DFT results

DFT (PBEsol) run on NiAs-type BaO [P63/mmc], -2.4% biaxial strain in the (11-20) plane, other dimensions held finished: calculated band-gap energy = 2.36 eV [expt.: unstrained BaO (Fm-3m): band gap 4.2 eV (single crystal)]
WC run on cubic perovskite BaNbO3 [Pm-3m] finished: bulk modulus = 189 GPa
WC run on Pd5AuAgIn5 [Cm], -0.5% (100) biaxial strain finished: calculated band-gap energy = 0.00 eV
BEEF-vdW run on La12PdAuIn4 [P-62m], (0001) biaxial strain, ε∥ = -2.25%, ε⊥ = 0 finished: N(E) within ~0.4 eV of EF = 1.350 states/eV per atom, elastic strain energy = 9.653 meV/atom, average in-plane normal stress (+ tensile, − compressive) = -2.315 GPa
PBEsol+SOC run on LuPb [I4_1/amd], keeping the UPb lattice finished: N(E) within ~0.2 eV of EF = 0.340 states/eV per atom
r2SCAN+D3(BJ) run on C2N2Se4 [P2_1/c] (remark: doubtful: it includes the strain energy of another functional's geometry) finished: formation energy from the elements = 0.43 eV/atom
PBEsol+DMFT run on VPbO2 [R-3m] finished: largest local d moment surviving at long times in the paramagnet = 1.957 μB, largest equal-time local magnetic moment of any d shell = 2.165 μB
r2SCAN meta-GGA run on TiRu4In [F-43m] finished: bulk modulus = 226 GPa
DFT-LDA run on MnCo5Ga2 [I4/mmm] finished: N(E) within ~0.2 eV of EF = 0.952 states/eV per atom, near-EF spin polarization = -42.41 %, largest atomic spin magnetic moment = 2.603 μB
DFT (PBEsol) run on CuNb [Pm-3m], keeping the CuHf lattice (remark: without LO-TO splitting) finished: top zone-centre optical mode = 120 cm⁻¹
DFT (PBEsol) run on MgCuNiIn [F-43m] finished: elastic tensor component C44 = 79.50 GPa, ν_VRH = 0.320, longitudinal acoustic velocity (polycrystalline average) = 4.771 km/s, transverse sound velocity vt of the polycrystalline aggregate = 2.454 km/s, θD from the mean sound velocity = 333.6 K
r2SCAN-L run on PtCu [Pm-3m] finished: volume per atom = 13.7 A^3/atom
TASK run on BiTl2FeO6 [R3] (remark: not the ground state) finished: net spin moment = 0.50 μB per atom
r2SCAN+rVV10 run on CaSnBr4 [C2/m] finished: conduction-band effective mass = 0.57 m_e
PET-OMAD-S+D3(BJ) (machine-learned potential) run on LiCuGa2Se2S2 [C2] finished: formation energy from the elements = -0.76 eV/atom
MACE-MPA-0 (machine-learned potential) run on stannite Cu2MnSnS4, uniaxial strain ε = -0.5% along [001] finished: volume per atom = 20.6 A^3/atom
r2SCAN+D3(BJ) run on ZrTiVTe6 [Cm] (remark: not the ground state) finished: N(E) within ~0.2 eV of EF = 0.374 states/eV per atom, near-EF spin polarization = 43.38 %, largest atomic spin magnetic moment = 1.860 μB
GLLB-SC run on Zn4S2SeTe [P3m1], -1% uniaxial strain along [0001] finished: direction-averaged hole mass mh (harmonic mean) = 0.319 m_e
HSE06 hybrid DFT run on VN4 [P-1] (remark: not the ground state; doubtful) finished: volume per atom = 8.9 A^3/atom
MS-B86bl run on Au3BiSe4 [C2/m] finished: N(E) within ~0.2 eV of EF = 0.252 states/eV per atom
MACE-MPA-0 (machine-learned potential) run on Fe3GaTl2 [P4/mmm] finished: volume per atom = 16.7 A^3/atom
DFT (PBEsol) run on D022 VAl3, under +1.2% shear between [100] and [001] finished: N(E) within ~0.2 eV of EF = 0.255 states/eV per atom, average Fermi velocity = 1.995 10⁵ m/s, elastic strain energy = 0.692 meV/atom, shear stress = 1.275 GPa
B1WC run on Pb4ZnS5 [I4], keeping the Pb4CdS5 lattice finished: calculated Eg^dir = 2.031 eV
r2SCAN meta-GGA run on IrIn2BiO8 [Cmmm], +1.6% (001) biaxial strain (remark: doubtful) finished: elastic strain energy = 4.965 meV/atom
DFT (PBEsol) run on CrCoCuIn [P4/nmm] finished: volume per atom = 13.5 A^3/atom
DD-r2SCANH run on C2H9N4O4As [Cc], under 1.5 GPa pressure finished: calculated Eg^dir = 8.430 eV
HSE06 hybrid DFT run on CdHgZn2S4 [Pm] (remark: doubtful) finished: direction-averaged hole mass mh (harmonic mean) = 0.423 m_e
MACE-MPA-0 (machine-learned potential) run on infinite-layer SrCuO2 [P4/mmm] finished: volume per atom = 13.6 A^3/atom
HSE06@PBE run on Cd6SSe2Te3 [Pm] finished: calculated band-gap energy = 1.18 eV
DFT (PBEsol) run on MoP2 [Pa-3] finished: formation energy from the elements = 0.22 eV/atom
PET-OMAD-S (machine-learned potential) run on Ir4Rh4Zn4Al3In [P-42m] finished: volume per atom = 13.6 A^3/atom
DFT (PBEsol) run on BeHgC2N4 [C222] finished: calculated Eg^dir = 2.503 eV